Computed values

Sr4Ag3As3I2 in R3m | PBEsol | E$_{form}$: -1.02 eV/atom
Ba10Ga4O in I222, (310) surface | r2SCAN+rVV10 (remark: perhaps lowered by a distortion) | surface energy: 0.41 J m-2
HfZrTiSi$_{4}$SbSe(001) in Amm2, no. 38 | PET-MAD | ΔE$_{ads}$ of undissociated H$_{2}$O (relaxed and computed with an ML potential): -0.40 eV
CsTmZrSe4 in P-1 | r2SCAN+rVV10 (remark: 4f moments left out) | magnetization M: 0.00 Bohr magnetons per atom
Mg$_{2}$InVN$_{4}$(101) in I$\bar{4}$2m, no. 121 | r2SCAN+rVV10 | surface energy: 2.24 J m-2
Zn$_{2}$Ta$_{2}$NF$_{11}$ in C2, no. 5 | HSE06 | theoretical E$_{gap}$: 5.10 eV
wurtz-stannite Li$_{2}$CdSnS$_{4}$(110) | r2SCAN | surface energy: 0.34 J m-2
SrCaMgGeSiO$_{7}$ in P2$_{1}$, no. 4 | G0W0@r2SCAN | theoretical E$_{g}$^G₀W₀: 7.17 eV